Calculated properties

We ran r²SCAN molecular dynamics on one impact of a neutral 5 eV H atom on Si(100)-(2×1) with H-saturated dimers (1 H on each dimer Si) (vertical incidence, aimed 0.1 Å from the highest Si, line passing 0.58 Å from an H at z = +1.4 Å and 0.10 Å from an Si at z = 0 (z up from the top), slab 0 K, at the projectile's peak force) (remark: one trajectory, not a mean) and found that its force acting on the projectile is 13.9 eV/Å, its internuclear distance between the projectile and the closest Si atom is 1.14 Å and its depth of the impinging particle referenced to the topmost atom of the host (positive downwards) is -1.05 Å.